We ran SevenNet-0 (machine-learned potential) on the (11-20) surface of Ga2PSb in P3m1 (6.1 Å film) and found that its surface energy is 0.4 J m-2.
We ran DFT (r2SCAN) on the Hf<sub>2</sub>CoNi<sub>3</sub>Si<sub>4</sub>(010) surface in Cm (5.6 Å thick film) (remark: doubtful: the cell's symmetry or starting geometry may have kept it from a lower structure) and found that its DOS(E<sub>F</sub>) is 0.737 states/eV per atom.
We ran DFT-PBEsol on the (001) surface of MgTa2O6 in P42/mnm (9.2 Å film) and found that its E<sub>vac</sub> − E<sub>VBM</sub> is 7.6 eV.
We ran MACE-MPA-0 (machine-learned potential) on IrPtGeSi in Pmn21 (remark: without LO-TO splitting) and found that its top zone-centre optical mode is 369 cm⁻¹.